{"formula": "HgTeSe2", "sg": "C2/m", "case": "sheet, 5 layers", "xc": "LDA", "cleavage energy E_cl [J m-2]": 0.51}
{"formula": "CdSnSCl2", "sg": "Cmcm", "case": "sheet, 2 layers", "xc": "rVV10", "cleavage energy E_cl [J m-2]": 0.58}
{"formula": "Br4 Mn1 Pb1", "sg": "P2/m, monoclinic", "case": "2D sheet, 2 layers", "xc": "HSE06+D3", "cleavage energy E_cl [J m-2]": 0.14}
{"formula": "As1 Si1 Te2 Ti2", "sg": "P-4m2, tetragonal", "case": "2D sheet, 2 layers", "xc": "LDA", "remark": "doubtful", "cleavage energy E_cl [J m-2]": 0.28}